Computed values

Calculations on BaGe$_{3}$TeSe$_{3}$ (Cm, monoclinic) with PET-OMat-S (machine-learned potential) (remark: doubtful: the cell and its end members may not have kept one structure) yield an energy of mixing from BaGe3Se4 and BaGe3Te4 in the Pm structure of 32.81 meV/atom.
Calculations on BaGe$_{3}$Te$_{2}$Se$_{2}$ (Pm, monoclinic) with PET-OMat-S (machine-learned potential) (remark: doubtful: the cell and its end members may not have kept one structure) yield an energy of mixing from BaGe3Se4 and BaGe3Te4 in the Pm structure of -18.69 meV/atom.
Calculations on Ba2Ge6Te7Se (Cm) with HSE06 (remark: doubtful: it includes the strain energy of another functional's geometry) yield an energy of mixing from BaGe3Se4 and BaGe3Te4 in the Pm structure of 14.15 meV/atom.